First-principles data

r2SCAN run on TiVN (P31m) finished: net magnetization = 0.0 Bohr magnetons per atom
r2SCAN run on monoclinic Ca1 Ge2 O7 Zr1 (C2, monoclinic) finished: net magnetization = 0.0 Bohr magnetons per atom
r2SCAN run on orthorhombic Ir2 Pu2 Zn1 (Immm, orthorhombic) (remark: the magnetic order is undecided) finished: net magnetization = 0.0 Bohr magnetons per atom
r2SCAN run on Fe2As (P4/nmm) finished: net magnetization = 0.0 Bohr magnetons per atom
r2SCANh run on monoclinic Rb2W2O7 (rubidium ditungstate) (P21/c, monoclinic) finished: net magnetization = 0.0 Bohr magnetons per atom
PBEsol run on tetragonal germanium(IV) sulfide (I-42d, tetragonal) finished: net magnetization = 0.0 Bohr magnetons per atom
r2SCANh run on LiLa3Ti2O9 (P21/c) finished: net magnetization = 0.0 Bohr magnetons per atom
r2SCAN run on tetragonal Cd6 Nd1 (P4/mmm, tetragonal) (remark: 4f moments left out) finished: net magnetization = 0.0 Bohr magnetons per atom
r2SCAN+rVV10 run on Sn3MoO6 (C2/c) finished: net magnetization = 0.0 Bohr magnetons per atom
r2SCAN run on monoclinic Co1 Rh1 S4 (P21/c, monoclinic) finished: net magnetization = 0.3 Bohr magnetons per atom
r2SCAN run on hexagonal As1 Ba1 Pd1 (P-6m2, hexagonal) finished: net magnetization = 0.0 Bohr magnetons per atom
r2SCAN run on hexagonal Hf1 Ti2 (P6/mmm, hexagonal) finished: net magnetization = 0.0 Bohr magnetons per atom